compound; symmetry; method; result
HfRbF5; P2_12_12_1, orthorhombic; r²SCAN; static dielectric constant ε_0 7.3
BiSbAs; P3m1, trigonal; r2SCAN, intrinsic part, bands filled at 300 K; "r2SCAN SHC 551 ħ/e S/cm; collinear spin Hall conductivity from r2SCAN with spins parallel to the spin current 243 ħ/e S/cm"